Calculated properties

triclinic W2MoSe3STe2 (space group P1), P1 ordering, 46% unlike pairs by PET-OMat-S+D3(BJ) (machine-learned potential) => bulk modulus 56 GPa
orthorhombic sodium metaantimonate (space group Cmcm) by LAK (remark: doubtful) => harmonic mean of the directional hole effective masses 1.455 m_e